DFT results

## tetragonal In3AgP2Te2 (P-4m2, no. 115), (001) face
r2SCAN+rVV10 results
ionization potential: 5.4 eV

## monoclinic MoCa3O6 (P21/c, no. 14), (111) face
r2SCAN meta-GGA results
ionization potential: 5.7 eV

## GaAl4Sb5 (I-4), (120) surface
r2SCAN meta-GGA results
ionization potential: 5.0 eV

## rock-salt PbTe (Fm-3m), (100) surface
r2SCAN+rVV10 results
ionization potential: 4.7 eV
experiment: PbTe (Fm-3m): ionisation energy = 5 eV (photoemission threshold)